First-principles data

Formula & Space group & Method & Remark & Mixing enthalpy with respect to Fm-3m Li$_{3}$Sb and Fm-3m Li$_{3}$Bi [meV atom⁻¹] \\
\hline
BiLi$_{9}$Sb$_{2}$ & No. 71 & HSE03 & doubtful: it includes the strain energy of another functional's geometry & 1.616 \\